First-principles data

DFT (r2SCAN) gives TlSb2O6 in P-31m, No. 162 (element: Tl) a mean screening shift of Tl 4f7/2 of -0.44 eV.